DFT results

free-standing (010) slab of polar orthorhombic (Pca21) HfO2 with 6 cation layers, polar axis along c, 2 O replaced by NH on each surface per 26 Å² cell by r2SCAN+rVV10 (remark: not checked against measurements) -> mean bond length in cation layer 1 (counted from the surface, mean of both faces) 2.089 Å, mean bond length in cation layer 2 (counted from the surface, mean of both faces) 2.121 Å, mean bond length in cation layer 3 (counted from the surface, mean of both faces) 2.128 Å